Computed values

When the FeNiAs4(11-20) surface (#166) (film 6.1 angstroms in thickness) is calculated with rSCAN (remark: doubtful), the density of states within about 0.2 eV of the Fermi level is 0.526 states/eV per atom.

When a (0001) film of FeCo2 (about 12 Å thick ({111} on the underlying cubic axes), with Mn for the outermost Co) is calculated with DFT-PBE (remark: doubtful), the density of states within about 0.2 eV of the Fermi level is 1.178 states/eV per atom, the spin polarisation near the Fermi level is -26.94 % and the largest spin moment on one atom is 1.840 μB.